orthorhombic bismuth chromite was studied in DFT-HSE06 (remark: not the ground state), where its a equals 5.574 angstrom, its lattice parameter b equals 7.712 angstrom and its cell parameter along the c axis equals 5.383 angstrom. Ge substituting for In (next to 3 As and 1 Sb) in In2Al6AsSb7 (P3m1) (1 in 6) was studied in DFT-r2SCAN, where its a equals 4.377 angstrom, its cell parameter along the c axis equals 28.80 angstrom, its mean dopant–neighbour distance over the 4 closest atoms equals 2.648 angstrom and its ΔV_atom/V_atom equals -0.385 %. HfTa₅C₆ (P3̄m1, No. 164) was studied in DFT-r2SCAN, where its a equals 3.174 angstrom and its cell parameter along the c axis equals 15.55 angstrom. GeSi13 (Cm) was studied in DFT-r2SCAN, where its a equals 6.682 angstrom, its lattice parameter b equals 27.02 angstrom and its cell parameter along the c axis equals 3.859 angstrom. YScIrNi (F4̄3m, No. 216) was studied in DFT-r2SCAN, where its a equals 6.592 angstrom. Ag5Al3 (P-4m2) was studied in DFT-r2SCAN, where its a equals 3.982 angstrom and its cell parameter along the c axis equals 8.262 angstrom. Al substituting for Ga in Sc3Rh4Ga (R-3m) (1 in 4) was studied in DFT-r2SCAN, where its a equals 4.457 angstrom, its cell parameter along the c axis equals 21.84 angstrom, its mean dopant–neighbour distance over the 8 closest atoms equals 2.708 angstrom and its ΔV_atom/V_atom equals 0.015 %. Within r2SCAN+rVV10, a Bi atom occupying a Te lattice site in NbMoSe₃Te (P3̄m1, No. 164) (1 in every 6 substituted) is found to have an a of 3.404 angstrom, a cell parameter along the c axis of 26.89 angstrom, a mean dopant–neighbour distance over the 3 closest atoms of 3.084 angstrom and a ΔV_atom/V_atom of -0.932 %. Within DFT-r2SCAN, PtPd3In4 (R3) is found to have an a of 7.409 angstrom and a cell parameter along the c axis of 9.029 angstrom. Within DFT-r2SCAN, Zr₂VCo₃ (R3̄m, No. 166) is found to have an a of 5.075 angstrom, a cell parameter along the c axis of 11.36 angstrom, a mass per unit volume of 8.065 g/cm^3, an average distance from each atom to its closest neighbor of 2.518 angstrom and a mean separation ⟨d⟩ between cobalt and its 12 closest neighbors of 2.678 angstrom. Within DFT-PBEsol, Sr₃Gd₄O₉ (R3, No. 146) is found to have an a of 5.964 angstrom and a cell parameter along the c axis of 25.50 angstrom. A Li atom occupying a Na lattice site in CsNa₂H₃ (Immm, No. 71) (1 in every 18 substituted) was studied in DFT-r2SCAN, where its a equals 4.222 angstrom, its lattice parameter b equals 4.684 angstrom, its cell parameter along the c axis equals 11.69 angstrom, its mean dopant–neighbour distance over the 5 closest atoms equals 2.171 angstrom and its ΔV_atom/V_atom equals -1.567 %. CaCu₄In (F4̄3m, No. 216) was studied in DFT-r2SCAN, where its a equals 7.187 angstrom. Within DFT-PBEsol, Bi₂Si₃O₉ (P6₃/m, No. 176) is found to have an a of 6.804 angstrom and a cell parameter along the c axis of 9.593 angstrom. Within DFT-r2SCAN, a Ti atom occupying a Nb lattice site in K₃Ta₂NbO₉ (Cmmm, No. 65) (1 in every 4 substituted) is found to have an a of 5.642 angstrom, a lattice parameter b of 16.93 angstrom, a cell parameter along the c axis of 3.987 angstrom, a mean dopant–neighbour distance over the 6 closest atoms of 1.987 angstrom and a ΔV_atom/V_atom of -0.260 %. Within DFT-HSE06, Al substituting for Ga in BaGa2B2O7 (Cmcm) (1 in 4) is found to have an a of 11.76 angstrom, a lattice parameter b of 8.679 angstrom, a cell parameter along the c axis of 5.808 angstrom, a mean dopant–neighbour distance over the 4 closest atoms of 1.773 angstrom and a ΔV_atom/V_atom of -1.045 %. A Sb atom occupying a Mn lattice site in MnFe₂Si (Fm3̄m, No. 225) (1 in every 8 substituted) was studied in DFT-PBEsol, where its a equals 5.564 angstrom, its mean dopant–neighbour distance over the 8 closest atoms equals 2.451 angstrom and its ΔV_atom/V_atom equals 2.438 %. Within DFT-PBEsol, a Gd atom occupying a Ti lattice site in geikielite (magnesium titanate) (R3̄, No. 148) (1 in every 8 substituted) is found to have an a of 5.120 angstrom, a cell parameter along the c axis of 13.87 angstrom, a mean dopant–neighbour distance over the 6 closest atoms of 2.216 angstrom and a ΔV_atom/V_atom of 2.827 %. Within DFT-r2SCAN, La₂TaNbO₈ (P2, No. 3) is found to have an a of 5.311 angstrom, a lattice parameter b of 5.711 angstrom, a cell parameter along the c axis of 5.487 angstrom and a β angle of the conventional unit cell of 96.30 deg. Within DFT-r2SCAN, an Al atom occupying a Si lattice site (next to 6 Si) in GeSi₇ (R3̄m, No. 166) (1 in every 28 substituted) is found to have an a of 4.908 angstrom, a cell parameter along the c axis of 25.01 angstrom, a mean dopant–neighbour distance over the 6 closest atoms of 2.554 angstrom and a ΔV_atom/V_atom of 0.847 %. Nb₉SeS₈ (R3m, No. 160) (large pair separation) was studied in DFT-r2SCAN, where its a equals 9.951 angstrom, its cell parameter along the c axis equals 20.00 angstrom and its shortest Se···Se pair distance d_min equals 5.745 angstrom. Within DFT-r2SCAN, La2Co5B4 (Fmmm) is found to have an a of 5.163 angstrom, a lattice parameter b of 9.616 angstrom and a cell parameter along the c axis of 10.60 angstrom. Within DFT-r2SCAN, an Au atom occupying a Pd lattice site (next to 3 Ga, 4 Pd, 3 Sc and 1 Zr) in ScZrPd₄Ga₂ (P6̄m2, No. 187) (1 in every 16 substituted) is found to have an a of 4.290 angstrom, a cell parameter along the c axis of 8.581 angstrom, a mean dopant–neighbour distance over the 11 closest atoms of 2.822 angstrom and a ΔV_atom/V_atom of 0.517 %. NiAs-type AlP (P63/mmc) was studied in DFT-r2SCAN, where its a equals 3.598 angstrom and its cell parameter along the c axis equals 5.708 angstrom. Ta4Mo2RuCo (R-3m) was studied in DFT-r2SCAN, where its a equals 4.478 angstrom and its cell parameter along the c axis equals 21.94 angstrom. Within DFT-r2SCAN, a Ga atom occupying an In lattice site in AgInSn (F4̄3m, No. 216) (1 in every 8 substituted) is found to have an a of 6.641 angstrom, a mean dopant–neighbour distance over the 4 closest atoms of 2.804 angstrom and a ΔV_atom/V_atom of -1.185 %. Within DFT-r2SCAN, Lu substituting for Y (next to 3 S, 1 Se and 2 Si) in Y4SiSeS2 (P2/m) (1 in 16) is found to have an a of 6.918 angstrom, a lattice parameter b of 4.006 angstrom, a cell parameter along the c axis of 6.990 angstrom, a mean dopant–neighbour distance over the 6 closest atoms of 2.802 angstrom and a ΔV_atom/V_atom of -0.469 %. Within DFT-r2SCAN, a Ti atom occupying an In lattice site in delafossite silver indium oxide (R3̄m, No. 166) (1 in every 7 substituted) is found to have an a of 3.252 angstrom, a cell parameter along the c axis of 19.09 angstrom, a mean dopant–neighbour distance over the 6 closest atoms of 1.999 angstrom and a ΔV_atom/V_atom of -1.221 %. A Pt atom occupying a Ni lattice site in ScTiNi₂ (P4/mmm, No. 123) (doped with 6.25% platinum) was studied in DFT-r2SCAN, where its a equals 3.040 angstrom, its cell parameter along the c axis equals 6.371 angstrom, its mean dopant–neighbour distance over the 13 closest atoms equals 2.845 angstrom and its ΔV_atom/V_atom equals 1.030 %. Ba₂AuP (R3̄m, No. 166) was studied in DFT-HSE06, where its a equals 4.702 angstrom, its cell parameter along the c axis equals 23.57 angstrom, its mass per unit volume equals 5.547 g/cm^3, its average distance from each atom to its closest neighbor equals 3.273 angstrom and its minimum atomic pair distance r_min equals 3.187 angstrom. Cu substituting for Pd (site 1 of 5) in MgVPd14 (P4/mmm) (1 in 28) was studied in DFT-r2SCAN, where its a equals 5.492 angstrom, its cell parameter along the c axis equals 7.837 angstrom, its mean dopant–neighbour distance over the 12 closest atoms equals 2.754 angstrom and its ΔV_atom/V_atom equals -0.548 %. Within DFT-r2SCAN, Pt substituting for Cu in TiCu2Al (Fm-3m) (1 in 16) is found to have an a of 6.001 angstrom, a mean dopant–neighbour distance over the 8 closest atoms of 2.644 angstrom and a ΔV_atom/V_atom of 0.890 %.